First-principles data

We ran r²SCAN+rVV10 on Y2PbI2 (space group No. 164) and found that its effective mass of electrons is 0.34 m₀.

When AuCu3Ti4 (space group No. 99) is calculated with DFT (r2SCAN), the R at λ = 450 nm is 49 %, the R at λ = 550 nm is 64 %, the R at λ = 633 nm is 61 % and the R at λ = 650 nm is 60 %.

When CoMg5O6 (space group No. 12) is calculated with r²SCAN+U, the antiferromagnetic transition temperature is 2.3 K, the magnetic transition temperature (MFA) is 3.7 K, the paramagnetic Curie temperature θp is -2.0 K, the spin wave (SW) bandwidth WSW is 0.78 meV, the maximum spin-wave velocity is 0.46 km s⁻¹ and the lowest magnon propagation speed is 0.14 km s⁻¹.

When CuPt2Ni5 (space group No. 139) is calculated with DFT (r2SCAN), the number of electrons in occupied 3d states per Ni atom is 8.8, the Ni 3d-band center vs. EF (occupied states) is -2.01 eV, the number of electrons in occupied 5d states per Pt atom is 9.0, the Pt 5d-band center vs. EF (occupied states) is -3.85 eV, the number of electrons in occupied 3d states per Cu atom is 9.7 and the Cu 3d-band center vs. EF (occupied states) is -2.98 eV.

We ran hybrid DFT (HSE06) on C13H11N3O3S (space group C2) and found that its computed VBM–CBM gap is 2.5 eV.

When MoAl6Cd4O16 (space group No. 217) is calculated with DFT (r2SCAN), the electric field gradient Vzz at Cd is 10.2 ×10²¹ V/m², the EFG asymmetry parameter η at the Cd site is 0.00, the electric field gradient Vzz at Al is 0.41 ×10²¹ V/m², the EFG asymmetry parameter η at the Al site is 0.00, the unsigned quadrupole coupling constant (QCC) of Al is 1.46 MHz and the frequency of the uppermost Al NQR line is 0.437 MHz.

When LaGe5 (space group No. 71) is calculated with DFT (r2SCAN) (remark: metallic, and in good metals electrons carry most of the heat), the Wiedemann–Franz estimate of κe at T = 300 K is 20 W m⁻¹ K⁻¹, the B/G is 1.75, the P-wave velocity VP is 4.46 km s⁻¹, the transverse sound velocity is 2.54 km s⁻¹, the vm is 2.82 km s⁻¹, the ΘD is 304 K and the κ_min is 0.69 W m⁻¹ K⁻¹.

We ran r²SCAN shifted to the HSE06 gap on Cr4SiSe8 (space group No. 216) and found that its direct absorption coefficient at 589 nm is 17 per μm and its η_max of an ideal 0.5 μm thick solar cell (direct transitions only) is 22.7 %.